First-principles data

Formula	Space group	System	Theory	Reflectance contrast between polarisations at 555 nm [points]
Sr3FeWMoO9	P4mm	wavelength: 555, thickness: 200	r2SCAN meta-GGA	15